Zr<sub>3</sub>Si<sub>2</sub>As<sub>4</sub> in Pmmn, no. 59; r2SCAN meta-GGA; magnetic moment: 0.00 Bohr magnetons per atom
ZrIn<sub>7</sub>Lu<sub>27</sub>N<sub>35</sub> in R3, no. 146; r2SCAN meta-GGA; V/N: 13.1 Å3/atom
ThCr2Si2-type Pd<sub>2</sub>BaAs<sub>2</sub> in I4/mmm, no. 139; r2SCAN meta-GGA; magnetic moment: 0.00 Bohr magnetons per atom
CuGdO<sub>3</sub> in R-3c, no. 167; r²SCAN+U; μ<sub>0M</sub>: 0.00 T; E(lowest non-FM order) − E(FM): -114 meV per magnetic atom